{"compound": "amorphous In-Ga oxide (In:Ga = 1:2)", "system": "O atom (bonded to 1 In and 2 Ga; 3.90 Å from the defect) at interstitial H (charge +1; as a hydroxyl; nearest metals Ga at 2.2 Å, Ga at 2.4 Å, Ga at 2.7 Å, Ga at 2.7 Å and Ga at 2.8 Å)", "method": "HSE06 on r2SCAN geometries", "remark": "such values missed their lab check; a learned potential made the glass; includes a lasting rearrangement of the glass", "quadrupole coupling C_Q of ¹⁷O [MHz]": 5.78}
{"compound": "adsorbate-free Pt(111) surface", "system": "ordered monolayer of the phosphonic acid C4H11O3P (R-PO(OH)2 → RPO3H* + ½ H2, R = butyl), 5 molecules/nm², 1 per cell", "method": "r2SCAN+rVV10 on rev-vdW-DF2 geometries", "remark": "this kind of calculation missed its lab check; such changes were mostly too negative; includes a rearrangement of the surface", "change in work function on coating [eV]": -2.29}
{"compound": "beta-gallium oxide", "system": "Liᵢ-Zn_Ga, charge +2, spin 1, on the Ga site with 4 O at a mean 1.84 Å, about Cs symmetry, nucleus: O with 1 Li at 1.89 Å and 2 Ga at 1.89 to 2.02 Å, with the most spin, mean of 2 alike", "method": "PBEsol on HSE06 geometries", "isotropic ¹⁷O hyperfine coupling a [MHz]": -21.0, "axial ¹⁷O hyperfine coupling b (A∥ = a + 2b) [MHz]": -44.6, "quadrupole coupling eQVzz/h of ¹⁷O [MHz]": -7.42, "net spin on the atom (in its Voronoi cell) [electrons]": 0.589}
{"compound": "gas-phase dissociative ionization e⁻ + Ru(CO)(tBu-dad) → Ru(tBu-dad)⁺ + CO + 2 e⁻", "system": "tBu-dad: 1,4-di-tert-butyl-1,4-diazabutadiene", "method": "B2GP-PLYP-D3(BJ)//ωB97X-D3(BJ)", "remark": "not checked against measurements; a ground state's spin is unsure; spin-contaminated", "thermochemical threshold energy at 0 K [eV]": 8.16}
{"compound": "non-crystalline Zr₂Al₂O₇", "system": "reaction Zr-O + HBr → Zr-Br + H-O of one molecule with one Zr-O bond, reaction at one typical 2.17 Å bond, where the attacked Zr has 8 O ligands and the departing O binds 1 Al and 2 Zr at 97° and 112° to that bond", "method": "r2SCAN+rVV10", "remark": "this method missed its lab check on reaction energies; a learned potential made the glass; other bonds change too; the search is unsure in glasses with a metal; the molecule splits at another bond first; the attacked bond doesn't fully break", "reaction energy (from the free gas and the empty glass, negative if favourable) [eV]": 2.38}
{"compound": "amorphous mixed oxide of indium, gallium and zinc in the atomic proportions 1:3:6", "system": "Zn atom (bonded to 4 O at 1.97 to 2.09 Å), non-defective cell, melt-quench realization 8", "method": "DFT-r2SCAN", "remark": "such values missed their lab check; a learned potential made the glass", "quadrupole coupling C_Q of ⁶⁷Zn [MHz]": 17.8, "field-gradient asymmetry η": 0.07}
{"compound": "Ga-Zn-O in the amorphous phase (Ga:Zn at. ratio 2:1)", "system": "Ga atom (bonded to 4 O; 3.51 Å from the defect) at an O vacancy (charge +2; the missing O was bonded to 2 Ga and 1 Zn; nearest metals Ga at 1.8 Å, Zn at 2.3 Å, Ga at 2.4 Å, Ga at 3.1 Å and Ga at 3.1 Å)", "method": "DFT-r2SCAN", "remark": "not checked against measurements; a learned potential made the glass; without the cell's charged background, about 0.2 eV higher per unit of positive charge; with the core hole its sign may differ", "initial-state Ga 1s binding-energy shift (relative to its element's mean in the defect-free film) [eV]": 0.27, "initial-state Ga 1s binding-energy shift (relative to the same atom without the defect) [eV]": -0.05}
{"compound": "a-InGaZnO₄ model prepared by cooling at 3 K/ps", "system": "O atom (neighbours Ga at 1.83 Å (which has 4 O), Zn at 1.97 Å (5 O), In at 2.15 Å (5 O)), quenched, defect-free, sample ID 6, 1 eV broadening applied, energy calibrant: measured ZnO peak", "method": "LAK with a full core hole on r2SCAN geometries", "remark": "not checked against measurements; a learned potential made the glass", "peak cross-section of the O K-edge absorption (1st of 2 peaks) [Mb]": 1.11, "peak cross-section of the O K-edge absorption (2nd of 2 peaks) [Mb]": 0.40}